Calculated properties

tetragonal RbNbO3 (rubidium niobium oxide) [P4mm], at the lattice parameters of KNbO3; PBE; min. optical phonon freq. at Γ (imag. as negative) -114.0 1/cm